{"formula": "CsHfI3", "sg": "P63/mmc", "xc": "MACE-MPA-0 (machine-learned potential)", "E_form [eV per atom]": -1.1}
{"formula": "BInNbTa", "sg": "No. 164", "xc": "MACE-MPA-0 (machine-learned potential)", "remark": "without LO-TO splitting", "ω_max(Γ) [1/cm]": 513}
{"formula": "SrYF5", "sg": "P4/mmm", "case": "on the lattice of SrLaF5", "xc": "r2SCAN meta-GGA", "remark": "doubtful", "hole eff. mass (directional harmonic avg.) [m₀]": 3.651}
{"formula": "BrClHg₄P₂", "sg": "No. 82", "xc": "vdW-DF2", "remark": "doubtful: it includes the strain energy of another functional's geometry", "E_form [eV per atom]": 0.0}
{"formula": "InTe2", "sg": "Pa-3", "xc": "r²SCAN+D3(BJ)", "DOS near E_F (about ±0.4 eV) [states/eV per atom]": 0.482, "total energy with respect to the Cmcm structure [meV/atom]": 110.5}
{"formula": "powellite (calcium molybdenum oxide)", "case": "+0.8% biaxial strain in the (100) plane", "xc": "DFT (PBEsol)", "hole eff. mass (directional harmonic avg.) [m₀]": 2.084, "strain energy per atom [meV/atom]": 0.486, "mean in-plane stress σ_∥ (positive = tensile) [GPa]": 1.016}
{"formula": "MoTa₄Zr", "sg": "No. 38", "xc": "DFT (PBEsol)", "computed bandgap [eV]": 0.0}
{"formula": "IrNi₂Si₆", "sg": "No. 139", "xc": "MACE-MPA-0 (machine-learned potential)", "E_form [eV per atom]": -0.4}
{"formula": "SnGeSb", "sg": "P-3m1", "xc": "LAK", "computed bandgap [eV]": 0.0}
{"formula": "AgC₂KN₂", "sg": "No. 166", "case": "-1% uniaxial strain along [1-100]", "xc": "r2SCAN meta-GGA", "remark": "doubtful", "conduction-band effective mass [m₀]": 0.79}
{"formula": "BIr₃Sm", "sg": "No. 221", "case": "+1.5% biaxial strain in the (001) plane", "xc": "TM", "DOS near E_F (about ±0.2 eV) [states/eV per atom]": 1.705, "spin polarization near the Fermi level [%]": 68.46, "maximum local spin moment [μB]": 5.086}
{"formula": "As₂In₅N₂Sb", "sg": "No. 160", "xc": "vdW-DF-cx", "remark": "doubtful: it includes the strain energy of another functional's geometry", "E_form [eV per atom]": 0.1}